Computed values

Ge3Si2C (P3m1), +1.5% uniaxial strain along [0001]; r2SCAN; lattice constant a: 3.684 Å; lattice constant c: 18.77 Å; density: 4.306 g/cm³; mean distance to the nearest neighbour: 2.196 Å; shortest distance from Ge to its first shell of neighbours: 2.035 Å; longest distance from Ge to its first shell of neighbours: 2.493 Å
monoclinic YbPt5 (Cm, no. 8), (001) in-plane biaxial strain of -2%; PBEsol; lattice constant a: 8.852 Å; lattice constant b: 5.147 Å; lattice constant c: 5.247 Å; density: 19.26 g/cm³; mean distance to the nearest neighbour: 2.677 Å; shortest distance from Pt to its first shell of neighbours: 2.568 Å